Pt7Ni in Fm-3m by HSE (remark: doubtful) -> wavenumber of the lowest-lying optical phonon at the Brillouin zone centre (negative if imaginary) 77.20 1/cm
Al3In2P2Sb3 in Cm, monoclinic by PET-OMat-S (machine-learned potential) -> wavenumber of the lowest-lying optical phonon at the Brillouin zone centre (negative if imaginary) 56.64 1/cm
Sr3Ag2Zn2Sb4 in P-3m1, trigonal by MACE-MPA-0 (machine-learned potential) -> wavenumber of the lowest-lying optical phonon at the Brillouin zone centre (negative if imaginary) 27.27 1/cm
CdScPS in R3m, rhombohedral by PET-OMAD-S (machine-learned potential) -> wavenumber of the lowest-lying optical phonon at the Brillouin zone centre (negative if imaginary) 37.38 1/cm
Ba2CN2H2 in P-3m1, trigonal by PET-OMat-S (machine-learned potential) -> wavenumber of the lowest-lying optical phonon at the Brillouin zone centre (negative if imaginary) 35.70 1/cm
Sc4SiGeS2 in P2/m, monoclinic by MACE-MPA-0 (machine-learned potential) -> wavenumber of the lowest-lying optical phonon at the Brillouin zone centre (negative if imaginary) 99.33 1/cm
Co6NiGe4 in P3m1, trigonal by SevenNet-0 (machine-learned potential) -> wavenumber of the lowest-lying optical phonon at the Brillouin zone centre (negative if imaginary) 27.41 1/cm
Mn5Fe2Ni3 in P4/mmm, tetragonal by PET-OMat-S (machine-learned potential) -> wavenumber of the lowest-lying optical phonon at the Brillouin zone centre (negative if imaginary) 77.64 1/cm
K2Na2PoSe in P4/nmm, tetragonal by PET-MAD-S 1.6+D3(BJ) (machine-learned potential) -> wavenumber of the lowest-lying optical phonon at the Brillouin zone centre (negative if imaginary) 23.57 1/cm
Rb2MnI6 in Fm-3m by SevenNet-l3i5 (machine-learned potential) -> wavenumber of the lowest-lying optical phonon at the Brillouin zone centre (negative if imaginary) 18.54 1/cm
Mg3Be4S3Te4 in R3m, rhombohedral by PET-OMat-S (machine-learned potential) -> wavenumber of the lowest-lying optical phonon at the Brillouin zone centre (negative if imaginary) 17.91 1/cm
CoPt6Pd5 in Cmmm, orthorhombic by EAM (force field) -> wavenumber of the lowest-lying optical phonon at the Brillouin zone centre (negative if imaginary) 77.59 1/cm
GaAl2Te3 in C2/m by SevenNet-0+D3(BJ) (machine-learned potential) -> wavenumber of the lowest-lying optical phonon at the Brillouin zone centre (negative if imaginary) 34.95 1/cm
MgY2Ag in P4mm by PET-OMat-S (machine-learned potential) -> wavenumber of the lowest-lying optical phonon at the Brillouin zone centre (negative if imaginary) 90.20 1/cm
LaPd2GeSb in P4/nmm, tetragonal by MACE-MPA-0 (machine-learned potential) -> wavenumber of the lowest-lying optical phonon at the Brillouin zone centre (negative if imaginary) 37.01 1/cm
C16H6S6 in C2/c, at 3 GPa by r2SCAN+D3(BJ) -> wavenumber of the lowest-lying optical phonon at the Brillouin zone centre (negative if imaginary) 42.88 1/cm